* Zr₆CO₂ in P3̄1m, no. 162, (101̄0) slab, thickness t = 9.7 Å: HSE06 mean density of states in a window of roughly ±0.2 eV centred on E_F 0.565 states/eV per atom
* La₂RuSi in R3m, no. 160, neutral ruthenium interstitial (Ruᵢ), 28-atom simulation cell: r2SCAN max. displacement of host atoms 0.232 angstrom
* L12 Pd₃Sn, zinc incorporated on the tin sublattice (ZnSn), 1-in-8 replacement: r2SCAN lattice parameter along the a axis 3.987 angstrom, average distance from the impurity site to the 12 nearest atoms 2.792 angstrom, volumetric strain based on volume per atom -1.126 %
* Mn6Ga5 in P63/mmc, Al substituting for Ga (next to 9 Mn), 1 in 20: r2SCAN mean density of states in a window of roughly ±0.4 eV centred on E_F 0.651 states/eV per atom, spin polarisation of the electronic states near the Fermi level -25.46 %, total spin magnetic moment of the cell 65.69 μB, largest local spin magnetic moment μ_spin 3.127 μB
* Ni2AgSi in P4/mmm: SCAN+rVV10 calculated band gap 0.00 eV
* TiPd2 in I4/mmm, Cd substituting for Ti, 11.1% Cd: r2SCAN lattice parameter along the a axis 3.245 angstrom, lattice constant c 8.748 angstrom, average distance from the impurity site to the 14 nearest atoms 2.922 angstrom, volumetric strain based on volume per atom 0.871 %
* Sr₂Fe₂OSe₂F₂ in I4/mmm, no. 139, (1 0 0) slab, thickness t = 6.0 Å: HSEsol largest local spin magnetic moment μ_spin 3.344 μB
* In3GaAl3As7 in Imm2, neutral As vacancy (site 2 of 7), 28-atom cell, from the pure elements: optB88-vdW (remark: doubtful: it includes the strain energy of another functional's geometry) formation energy 3.31 eV
* Ti2Ag in I4/mmm, Si substituting for Ti, 1 in 18: r²SCAN+SOC energy of substitution -0.67 eV
* CaCrMoO₆ in Cm, no. 8: PBEsol enthalpy of formation -2.22 eV/atom
* Sb2SSe2 in R3m, Br substituting for S, 1 in 7: r²SCAN+D3(BJ)-ATM+SOC (remark: doubtful: it includes the strain energy of another functional's geometry) energy of substitution -0.25 eV
* Ir3Si in I4/mcm, (101) surface, 8.7 Å film: HSE06 work function 5.14 eV
* FeCo₃Si₄ in R3, no. 146, neutral silicon on the iron site (SiFe), 32-atom simulation cell: r²SCAN+rVV10 mean density of states in a window of roughly ±0.4 eV centred on E_F 0.350 states/eV per atom, total spin magnetic moment of the cell 0.000 μB, largest local spin magnetic moment μ_spin 0.000 μB
* Nb₂Mn₃Pd in P6₃/mmc, no. 194, platinum incorporated on the palladium sublattice (PtPd), 1-in-6 replacement: r²SCAN+rVV10+SOC mean density of states in a window of roughly ±0.4 eV centred on E_F 0.883 states/eV per atom
* Mg₅In₆Al in Immm, no. 71, (0 0 1) slab, thickness t = 13.6 Å: BEEF-vdW mean density of states in a window of roughly ±0.2 eV centred on E_F 0.430 states/eV per atom
* SiC2N4 in Pn-3m, Be substituting for C, 1 in 16: HSE06 calculated largest E_g near the Fermi energy 3.986 eV, calculated E_gap (HOMO-LUMO) 1.200 eV, total spin magnetic moment of the cell 2 μB, largest local spin magnetic moment μ_spin 0.586 μB
* Pd₆Cu₂Ge in C2/m, no. 12, (0 0 1) slab, thickness t = 15.4 Å: HSE06 mean density of states in a window of roughly ±0.2 eV centred on E_F 0.286 states/eV per atom
* Mo₂Sn₂Se₅S₃ in Pm, no. 6: PBEsol (remark: doubtful: it includes the strain energy of another functional's geometry) energy of mixing ΔE_mix (reference states: MoSnS₄ and MoSnSe₄, both in space group Pmmn) 1.708 meV atom⁻¹
* VW₂Ge₃Si₃ in I4mm, no. 107, (1 1 0) slab, thickness t = 9.1 Å: r²SCAN+SOC mean density of states in a window of roughly ±0.2 eV centred on E_F 0.618 states/eV per atom
* Zr₂V₃Cr in R3̄m, no. 166, niobium incorporated on the vanadium sublattice (Nb_V), 1-in-12 replacement: PET-OMAD-S (machine-learned potential) energy of substitution 0.15 eV
* CaIr2Sn2 in P4/nmm: PBEsol (remark: without LO-TO splitting) maximum zone-center phonon frequency (no LO-TO splitting) 227 cm⁻¹
* Ba₂Mg₁₇ in R3̄m, no. 166, neutral barium monovacancy (VBa), 38-atom simulation cell: HSE06 mean density of states in a window of roughly ±0.4 eV centred on E_F 0.445 states/eV per atom
* Ra₂LuMoO₆ in Fm3̄m, no. 225, (1 1 0) slab, thickness t = 8.9 Å: HSE06 mean density of states in a window of roughly ±0.2 eV centred on E_F 0.357 states/eV per atom
* Ba₂Au₅Ag₅ in Pmmm, no. 47, calcium incorporated on the barium sublattice (CaBa) (next to 12 Ag and 6 Au), 1-in-4 replacement: LDA mean density of states in a window of roughly ±0.4 eV centred on E_F 0.366 states/eV per atom